First-principles data

When tetragonal NiPd<sub>2</sub>CoFe<sub>4</sub> (I4/mmm) (-1.2% biaxial strain parallel to (001)) is calculated with SevenNet-l3i5 (machine-learned potential), the strain energy per atom is 2.493 meV per atom and the direction-averaged in-plane stress σ<sub>ip</sub> (positive for tension) is -2.755 GPa. When tetragonal AgSe (I4/m) (uniaxial strain ∥ [001]: -2.4%) is calculated with PET-OMAD-S (machine-learned potential), the strain energy per atom is 5.934 meV per atom and the σ<sub>uniaxial</sub> (tensile > 0) is -3.361 GPa. When delafossite copper aluminum dioxide (R-3m) (uniaxial strain ∥ [1-100]: +1%) is calculated with PBEsol, the strain energy per atom is 0.648 meV per atom and the σ<sub>uniaxial</sub> (tensile > 0) is 2.665 GPa. We ran EAM (force field) on alpha2-trititanium aluminide (-1.2% biaxial strain parallel to (10-10)) and found that its strain energy per atom is 3.507 meV per atom and its direction-averaged in-plane stress σ<sub>ip</sub> (positive for tension) is -2.772 GPa. When hexagonal CoMnGe (P6<sub>3</sub>/mmc) (uniaxial strain ∥ [11-20]: -1.5%) is calculated with MACE-MPA-0 (machine-learned potential), the strain energy per atom is 2.128 meV per atom and the σ<sub>uniaxial</sub> (tensile > 0) is -3.593 GPa. When monoclinic CaOF (C2/m) (+3.6% biaxial strain parallel to (001)) is calculated with SevenNet-0 (machine-learned potential), the strain energy per atom is 11.82 meV per atom and the direction-averaged in-plane stress σ<sub>ip</sub> (positive for tension) is 3.723 GPa. When hexagonal Co<sub>6</sub>TiGe<sub>6</sub> (P6/mmm) (uniaxial strain ∥ [11-20]: -1%) is calculated with MACE-MPA-0 (machine-learned potential), the strain energy per atom is 0.979 meV per atom and the σ<sub>uniaxial</sub> (tensile > 0) is -2.389 GPa. We ran rev-vdW-DF2 on monoclinic PtSi<sub>2</sub>O<sub>4</sub> (P2<sub>1</sub>/c) (-3% strain along the [100] axis, no transverse cell relaxation) and found that its strain energy per atom is 13.24 meV per atom and its σ<sub>uniaxial</sub> (tensile > 0) is -13.09 GPa. When orthorhombic scandium sesquitelluride (Fddd) (applied [100]–[001] shear of +3.6%) is calculated with r2SCAN, the strain energy per atom is 3.593 meV per atom and the shear stress component is 1.052 GPa. When RuIn3 (P42/mnm) (+3% biaxial strain in the (110) plane, other dimensions held) is calculated with PET-OMat-S+D3(BJ) (machine-learned potential), the strain energy per atom is 24.20 meV per atom and the direction-averaged in-plane stress σ<sub>ip</sub> (positive for tension) is 5.373 GPa. When rhombohedral Ga<sub>4</sub>Ni<sub>2</sub>CoCa (R-3m) (-1.5% biaxial strain parallel to (10-10)) is calculated with PBEsol, the strain energy per atom is 3.230 meV per atom and the direction-averaged in-plane stress σ<sub>ip</sub> (positive for tension) is -1.893 GPa. We ran r²SCAN+rVV10 on trigonal In<sub>2</sub>B<sub>4</sub>PSb<sub>5</sub> (P3m1) (-0.75% biaxial strain parallel to (0001)) (remark: doubtful) and found that its strain energy per atom is 0.156 meV per atom. When MgC2 (P42/mnm) (+1.5% biaxial strain in the (110) plane, other dimensions held) is calculated with PET-MAD-S 1.6 (machine-learned potential), the strain energy per atom is 3.763 meV per atom and the direction-averaged in-plane stress σ<sub>ip</sub> (positive for tension) is 2.980 GPa. We ran rev-vdW-DF2 on monoclinic zirconium triselenide (P2<sub>1</sub>/m) (uniaxial strain ∥ [001]: +0.8%) and found that its strain energy per atom is 0.155 meV per atom and its σ<sub>uniaxial</sub> (tensile > 0) is 0.320 GPa. We ran rigid-ion Morse (force field) on 2H-CuScO<sub>2</sub> (applied [11-20]–[1-100] shear of +4.5%) and found that its strain energy per atom is 3.620 meV per atom and its shear stress component is 3.074 GPa. When tetragonal SnAg<sub>2</sub>BeSe<sub>4</sub> (I-42m) ((001) in-plane biaxial strain of +2%, no out-of-plane cell relaxation) is calculated with r2SCAN, the strain energy per atom is 6.733 meV per atom and the direction-averaged in-plane stress σ<sub>ip</sub> (positive for tension) is 2.162 GPa. When monoclinic Ga<sub>4</sub>In<sub>3</sub>SbAs<sub>6</sub> (Cm) (+2% biaxial strain parallel to (001)) is calculated with PET-OMat-S (machine-learned potential), the strain energy per atom is 7.096 meV per atom and the direction-averaged in-plane stress σ<sub>ip</sub> (positive for tension) is 2.049 GPa. We ran MS2 on orthorhombic InScYN<sub>3</sub> (Imm2) (uniaxial strain ∥ [001]: -1.5%) and found that its strain energy per atom is 2.879 meV per atom and its σ<sub>uniaxial</sub> (tensile > 0) is -4.463 GPa. We ran MACE-MPA-0 (machine-learned potential) on trigonal Al<sub>3</sub>Co<sub>2</sub> (P-3m1) (-2% biaxial strain parallel to (11-20)) and found that its strain energy per atom is 10.12 meV per atom and its direction-averaged in-plane stress σ<sub>ip</sub> (positive for tension) is -6.155 GPa. When rock-salt BaO (Fm-3m) (+3% shear strain between [001] and [110]) is calculated with rigid-ion Morse (force field), the strain energy per atom is 1.001 meV per atom and the shear stress component is 0.514 GPa. We ran HSE06+D3(BJ) on rhombohedral elemental antimony (applied [11-20]–[0001] shear of +4.5%) and found that its strain energy per atom is 11.64 meV per atom and its shear stress component is 2.506 GPa. When Hf2Si (I4/mcm) (-3% uniaxial strain along [100]) is calculated with PET-OMat-S (machine-learned potential), the strain energy per atom is 10.58 meV per atom and the σ<sub>uniaxial</sub> (tensile > 0) is -5.992 GPa. We ran PET-OMat-S (machine-learned potential) on monoclinic Al<sub>5</sub>Cu<sub>3</sub>NiIr (Cm) (applied [100]–[010] shear of +3%) and found that its strain energy per atom is 2.876 meV per atom and its shear stress component is 2.175 GPa. When trigonal Zn<sub>3</sub>Hg<sub>3</sub>SSe<sub>5</sub> (P3m1) (+2.4% biaxial strain parallel to (0001)) is calculated with GAM, the strain energy per atom is 6.890 meV per atom and the direction-averaged in-plane stress σ<sub>ip</sub> (positive for tension) is 1.709 GPa.